Calculated properties

According to HSE06, SnMo3Se2Te6 [P3m1] has a calculated bandgap of 0.00 eV.
At the r2SCAN level, Na2ThPbSeS3 [Pm] shows a calculated bandgap of 2.07 eV.
According to PBEsol, Cs3KAu2AsP [Pm] ((001) in-plane biaxial strain of +2%) has a calculated bandgap of 0.81 eV.
According to r2SCAN, AgLi4NBr2 [R-3m] (at the lattice parameters of NaLi4NBr2) has a calculated bandgap of 0.93 eV.
According to PBEsol, Ba2MgCdZn2Se6 [C2/m] ((010) in-plane biaxial strain of -1.6%) has a calculated bandgap of 1.67 eV.
At the optB86b-vdW level, Fe5Al4Si [P4/mmm] ((110) in-plane biaxial strain of -3%) shows a calculated bandgap of 0.00 eV.
According to PBE0, HfPdGe [F-43m] has a calculated bandgap of 1.44 eV.
At the M08-HX level, SnSi3 [Imm2] (ε = +1.6% along [001], all other strain components zero) shows a calculated bandgap of 2.52 eV.
At the HSEsol level, K2ThBr6 [P-31m] (-2% axial strain in the [11-20] direction) shows a calculated bandgap of 5.54 eV.
According to LDA, PtNi2Ge3 [P4/mmm] has a calculated bandgap of 0.00 eV.
According to B3LYP, 3R-YCuO2 has a calculated bandgap of 4.46 eV. Experimentally, YCuO2 (phase not stated) has an optical gap of 3.5 eV.
At the PBEsol level, Cu2PS4 [I-42m] ((001) in-plane biaxial strain of +2.4%) shows a calculated bandgap of 0.00 eV.
According to r²SCAN+SOC, Ca2Y2AgAuTe6 [Amm2] ((001) in-plane biaxial strain of +1%) has a calculated bandgap of 0.86 eV.
According to r2SCAN, MgTiIrGa [F-43m] (at the lattice parameters of MgTiIrAl) has a calculated bandgap of 1.25 eV.
According to HSE06+D3(BJ), MgThI6 [P-31m] has a calculated bandgap of 3.24 eV.
At the HISS level, Mo3SnS7Te [P3m1] shows a calculated bandgap of 0.00 eV.
According to TASK, LiMgBN2 [I-4m2] has a calculated bandgap of 4.71 eV.
At the optB86b-vdW level, V4WAl [P4/mmm] shows a calculated bandgap of 0.00 eV.
At the HSE06 level, RbK4CuO2Te [P4/mmm] (at the lattice parameters of RbK4CuO2Se) shows a calculated bandgap of 2.59 eV.
At the DD-r²SCANH level, 2H-SnS2 [P-3m1] (under biaxial strain of -4.5% in the (0001) plane, other dimensions fixed) shows a calculated bandgap of 2.38 eV. As measured, unstrained SnS2 (CdI2 type, P-3m1) has a band gap of 2.22 eV (single crystal, 300 K, indirect, allowed transitions, optical absorption).
At the HSE06 level, Ca2AlNbO6 [I4/m] shows a calculated bandgap of 4.96 eV.
According to DD-r²SCANH, SnO2 [P3221] has a calculated bandgap of 4.82 eV. Experimentally, SnO2 (rutile, P42/mnm) has a band gap of 3.7 eV (0 K).
At the HSEsol level, Pb4SnTe5 [R-3m] (under biaxial strain of -3% in the (0001) plane, other dimensions fixed) shows a calculated bandgap of 0.50 eV. Experimentally, Pb0.8Sn0.2Te (alloy, Fm-3m) has a band gap of 0.21 eV (300 K, p-type, electrolyte contact, near-surface region, capacitance-voltage extrapolation).
At the evGW@r²SCAN level, Ga2O3 [R-3] (at the lattice parameters of Al2O3) shows a calculated bandgap of 7.15 eV. In experiments on unstrained Ga2O3 (C2/m), the band gap is 4.8 eV (approximate).